Simulation summary

Within DFT (r2SCAN), CdMgAsO4F (C2/c) is found to have a mean bond length between the Cd site and its 7 nearest neighbours of 2.442 Å.